Simulation summary

## ZrO₂ (polar orthorhombic Pca2₁) doped with Y on 12.5% of the cation sublattice and charge-balanced by vacancies on 3.12% of O sites, (111) film, +2% biaxial strain, one Zr₂₈Y₄O₆₂ SQS
PBEsol results
remark: not checked against measurements; the polar phase is strongly distorted; a more distorted form of the stress-free polar phase is lower
lattice constant a: 5.303 Å
lattice constant b: 5.136 Å
lattice constant c: 5.169 Å

## RhAl(110) slab, Al/Rh-terminated, with adsorbed atomic F
RPBE//rev-vdW-DF2 results
remark: the same calculation in rev-vdW-DF2 missed its lab check on binding energies
harmonic free energy of adsorption at 10 Pa (200 °C): -3.34 eV
harmonic free energy of adsorption at 10 Pa (300 °C): -3.15 eV
harmonic free energy of adsorption at 10 Pa (400 °C): -2.96 eV

## a-InGaZnO₄ at a low density of 5.24 g/cm³, O atom (bonded to 1 In, 1 Ga and 1 Zn; 3.72 Å from the defect) at interstitial H (charge -1; as H on metal; nearest metals Zn at 1.7 Å, Zn at 1.8 Å, Ga at 3.3 Å, In at 3.5 Å and In at 3.6 Å)
r2SCAN results
remark: not checked against measurements; a learned potential made the glass; usually not the lowest form at this charge; includes a lasting rearrangement of the glass; without the cell's charged background, about 0.2 eV higher per unit of positive charge; with the core hole its sign may differ
initial-state O 1s binding-energy shift (relative to its element's mean in the defect-free film): -0.10 eV
initial-state O 1s binding-energy shift (relative to the same atom without the defect): -0.01 eV

## Si₄O₅N₂ on (001) silicon, N atom (bonded to 1 B at 1.53 Å and 2 Si at 1.70 to 1.72 Å; bonded to the added B; 2.1 Å into the amorphous Si4O5N2 from the interface) at a Si dangling bond (backed by two N and one O) with B in place of the Si (charge 0; 1.6 Å into the amorphous Si4O5N2 from the interface) in a stack
HSE06 ΔSCF results
remark: atoms' shifts narrowly missed their lab check; one small model of the interface
core-level N 1s binding-energy shift (relative to the mean line inside the amorphous Si4O5N2 without the defect): -0.17 eV

## α-Al₂O₃ [R-3c], interstitial As atom (Asᵢ)
G₀W₀@r2SCAN + r2SCAN relaxation energies results
remark: a lower state may be missing; the host's gap may be too narrow; not converged with the cell's size; not checked against measurements
transition level above valence band (+1/-1): 6.62 eV

## orthorhombic P₂Sc₃ [Pnma]
RPBE//rev-vdW-DF2 results
remark: not checked against measurements
harmonic free energy of formation at 200 °C (from solid Sc and black phosphorus): -1.257 eV/atom
harmonic free energy of formation at 300 °C (from solid Sc and black phosphorus): -1.252 eV/atom
harmonic free energy of formation at 400 °C (from solid Sc and black phosphorus): -1.248 eV/atom

## formation of HCOO* and H* from HCOOH* on the Ru(0001) slab with EtCp preadsorbed at a surface density of 1.3 nm⁻², 1.59 nm² surface supercell
RPBE//rev-vdW-DF2 results
remark: the clean surface's cell may differ in width
energy of the transition state less that on the clean surface, both relative to the gas: 0.17 eV

## tetragonal IrO₂ [P4₂/mnm], interstitial Cu diffusion
r2SCAN results
remark: a structure wasn't relaxed in its final electronic state
Bader charge of Cu (at the transition state): 0.90 e
magnetic moment of Cu (at the transition state): 0.0 μB
relaxation volume (at the transition state): 9.7 Å³
shortest Cu-O distance (at the transition state): 1.83 Å

## wurtzite ZnO(0001) capacitor with short-circuited Pd(111) electrodes, 8 cation layers thick, fcc Pd strained to match the film, abrupt interfaces, single domain, layers numbered along the polarization direction
r2SCAN+rVV10 results
remark: not checked against measurements
out-of-plane polar cation-anion offset in cation plane 1: 0.59 Å
out-of-plane polar cation-anion offset in cation plane 2: 0.63 Å
out-of-plane polar cation-anion offset in cation plane 3: 0.63 Å
out-of-plane polar cation-anion offset in cation plane 4: 0.63 Å
out-of-plane polar cation-anion offset in cation plane 5: 0.63 Å
out-of-plane polar cation-anion offset in cation plane 6: 0.63 Å

## reaction AsO(OH)(g) → As(OH)(g) + O(g)
CCSD(T)//ωB97X-D3(BJ) results
remark: not checked against measurements
bond dissociation energy at 0 K: 5.65 eV

## antiferroelectric O₃PbZr, P on the Zr site (PZr)
HSE06 results
distance from the P atom to its nearest neighbour, O (charge +1): 1.53 Å
displacement of the P atom from the lattice site (charge +1): 0.78 Å
distance from the P atom to its nearest neighbour, O (charge -1): 1.59 Å
displacement of the P atom from the lattice site (charge -1): 0.66 Å

## Sb_BV_N centre in freestanding single-layer hexagonal BN
dielectric-dependent range-separated hybrid r2SCAN results
most stable charge with Fermi level in mid gap: 0.00 e
highest stable charge: 1 e
lowest stable charge: -1 e

## amorphous indium gallium oxide with an atomic In:Ga ratio of 3:1, O atom (bonded to 3 In and 1 Ga; 2.82 Å from the defect) at an O vacancy holding one H (charge +1; as H on metal; the missing O was bonded to 3 In and 1 Ga; nearest metals In at 2.0 Å, In at 2.2 Å, In at 2.3 Å, Ga at 2.9 Å and In at 3.7 Å)
LAK on r2SCAN geometries results
remark: such values missed their lab check; a learned potential made the glass
quadrupole coupling C_Q of ¹⁷O: 2.74 MHz

## MoO₂Br₂ + CH₃ → MoO₂Br + CH₃Br (abstraction, gas phase)
r2SCAN-D4//ωB97X-D3(BJ) results
remark: the same calculation in ωB97M-V missed its lab check on transition metals' reaction enthalpies
reaction enthalpy at 298 K: 89.0 kJ/mol

## reaction ZrCl* + H* → Zr* + HCl* on Si-terminated ZrSi2(021) (axes c < a < b)
optB88-vdW//rev-vdW-DF2 results
remark: this method puts whole depositions too far uphill
reaction energy (each species adsorbed separately): 2.70 eV

## metal–ferroelectric–metal stack (P4mm KNbO₃ (001) film, RuAl (001) electrodes with Ru termination, short-circuited), 17 cation-containing layers counted from one interface to the other in the polarization direction, KO facing the electrodes, RuAl of CsCl type strained into registry with the film, atomically abrupt, monodomain
r2SCAN+rVV10 results
remark: not checked against measurements; the electrode is strained by up to 5.8%
mean cation Bader charge in cation plane 1: 0.78 e
mean cation Bader charge in cation plane 2: 2.83 e
mean cation Bader charge in cation plane 3: 0.83 e
mean cation Bader charge in cation plane 4: 2.85 e
mean cation Bader charge in cation plane 5: 0.83 e
mean cation Bader charge in cation plane 6: 2.86 e